Simulation summary

Within one-shot HSE06 on r2SCAN+rVV10 orbitals and geometries, a free-standing (001) film of 8 cation layers cut from polar orthorhombic (Pca21) Hf0.5Zr0.5O2 (polar axis c, Hf and Zr in alternate planes, bare, faces named by its polarization as cut) (remark: not checked against measurements; the film left that phase as it relaxed, and what it became depends on the search; the k-mesh can miss a band edge) is found to have an ionisation energy (polarization's positive face) of 8.11 eV, an ionisation energy (polarization's negative face) of 8.27 eV, an electron affinity (polarization's positive face) of 2.66 eV, an electron affinity (polarization's negative face) of 2.82 eV and a calculated band gap (counting any surface states) of 5.45 eV. Within one-shot HSE06 on r2SCAN+rVV10 orbitals and geometries, an unsupported ultrathin film of rutile-phase TiO2 (P42/mnm) consisting of 10 cation planes parallel to (001) (2×2 in-plane cell, uptake of 8 H2O per face per 84 Å²) (remark: this method missed its lab check; sensitive to the arrangement of H; the k-mesh can miss a band edge) is found to have an ionisation energy (from the bulk band edge, mean of both faces) of 6.77 eV. Within r2SCAN+rVV10, a freestanding (111) membrane of 5 cation layers taken from the rhombohedral R3 polymorph of HfO2 (indexed on a 5.1 × 5.1 × 5.1 Å cell, at -1.5% biaxial strain, bare, faces named by its polarization as cut) (remark: not checked against measurements; the film left that phase as it relaxed, and what it became depends on the search; the k-mesh can miss a band edge) is found to have an ionisation energy (polarization's positive face) of 7.39 eV, an ionisation energy (polarization's negative face) of 7.39 eV, an electron affinity (polarization's positive face) of 2.58 eV, an electron affinity (polarization's negative face) of 2.57 eV and a calculated band gap (counting any surface states) of 4.81 eV. Within r2SCAN+rVV10, a slab model of the tetragonal ZrO2 (001) surface (P42/nmc, free-standing, 6 cation layers) (indexed with a = 3.6 Å, b = 3.6 Å, c = 5.2 Å, coverage of 2 HCl per 26 Å² on each surface) (remark: not checked against measurements; sensitive to the arrangement of H; the k-mesh can miss a band edge) is found to have an ionisation energy (mean of both faces) of 8.14 eV, an electron affinity (mean of both faces) of 4.55 eV and a calculated band gap (counting any surface states) of 3.58 eV. Within one-shot HSE06 on r2SCAN+rVV10 orbitals and geometries, a free-standing (101) film of 6 cation layers cut from tetragonal (P42/nmc) HfO2 (indexed on a 3.6 × 3.6 × 5.2 Å cell, bare, doped with 1 Al for Hf and 1 F for O per 45 Å² cell, dopants in the middle layers) (remark: not checked against measurements; the doped film is only metastable; the k-mesh can miss a band edge) is found to have an ionisation energy (face with the higher vacuum level) of 8.01 eV, an ionisation energy (face with the lower vacuum level) of 7.83 eV, an electron affinity (face with the higher vacuum level) of 2.17 eV, an electron affinity (face with the lower vacuum level) of 1.99 eV and a calculated band gap (counting any surface states) of 5.84 eV. Within one-shot HSE06 on r2SCAN+rVV10 orbitals and geometries, a free-standing (0001) film of 8 cation layers cut from α (corundum, R-3c) Al2O3 (indexed on a 4.8 × 4.8 × 13.0 Å cell, at +2% biaxial strain, bare) (remark: not checked against measurements; the k-mesh can miss a band edge) is found to have an ionisation energy (mean of both faces) of 7.80 eV, an electron affinity (mean of both faces) of 1.29 eV and a calculated band gap (counting any surface states) of 6.50 eV. a free-standing (0001) film of 12 cation layers cut from layered hexagonal (P63/mmc) AlN (pristine surface, indexed using lattice parameters 3.3, 3.3 and 4.1 Å) was studied in r2SCAN+rVV10 (remark: the same calculation in HSE06 missed its lab check; the k-mesh can miss a band edge), where its ionisation energy (from the bulk band edge, mean of both faces) equals 5.03 eV. an unsupported ultrathin film of rutile-phase SnO2 (P42/mnm) consisting of 6 cation planes parallel to (100) (2×1 cell, with 1 × (O replaced by 2 Cl) on each face per 30 Å² cell) was studied in r2SCAN+rVV10 (remark: not checked against measurements; the k-mesh can miss a band edge), where its ionisation energy (mean of both faces) equals 7.90 eV, its electron affinity (mean of both faces) equals 6.55 eV and its calculated band gap (counting any surface states) equals 1.35 eV. Within one-shot HSE06 on r2SCAN+rVV10 orbitals and geometries, a wurtzite ZnO (11-20) slab model (space group P63mc, 10 cation layers, no substrate) (3 H2O(ads) per side per cell, cell area 29 Å²) (remark: this method missed its lab check; some molecules are loosely bound and turn easily; sensitive to the arrangement of H; the k-mesh can miss a band edge) is found to have an ionisation energy (from the bulk band edge, mean of both faces) of 6.45 eV.